transition-state theory on r²SCAN+rVV10 run on bare W(110), reaction SiH3(NSi2H6) → SiH3(NSi2H6)* (between the inhibitors) at a full inhibitor layer of aniline (bound by aniline → C6H6N* + ½ H2; 2.7 per nm²), 1.48 nm² cell, gas at 10 Pa (remark: not checked against measurements; from a constrained structure, not a true saddle; the inhibitors move aside, over an unknown barrier; the top may be a constrained point on the way into the layer; with estimated vibrations) finished: log10 of the net rate per site in s⁻¹, ignoring competing reactions (150 °C) = 2.7, log10 of the net rate per site in s⁻¹, ignoring competing reactions (250 °C) = 2.2, log10 of the net rate per site in s⁻¹, ignoring competing reactions (350 °C) = 1.5